Calculated properties

crystal; symmetry; case; theory; remark; first-shell ⟨d⟩ at the In site [angstrom]
In4Al4N5P3; Pm; -; GGA-PBE; -; 2.237
monoclinic In2NAs; Pm; -; GGA-PBEsol; -; 2.303
trigonal In3N2P; P3m1; -; GGA-PBEsol; doubtful: the result may have an error that comes from the set-up or the analysis; 2.256
monoclinic In4S3Te3; C2/m; P = 3 GPa; r²SCAN+D3(BJ); doubtful: the result may have an error that comes from the set-up or the analysis; 2.753
trigonal In2NP; P3m1; P = 1.5 GPa; LDA; doubtful: the result may have an error that comes from the set-up or the analysis; 2.273
In3NAsSb; P3m1; -; GGA-PBEsol; doubtful: the result may have an error that comes from the set-up or the analysis; 2.565
monoclinic indium aluminum oxide (InAlO3); Cm; -; GGA-PBEsol; -; 2.140
monoclinic In4PO4I; C2/m; -; r²SCAN; -; 2.197
monoclinic In4P3Cl3; Cm; -; GGA-PBE; -; 2.714
monoclinic InB3N2P2; Cm; -; r²SCAN+D3(BJ); -; 2.151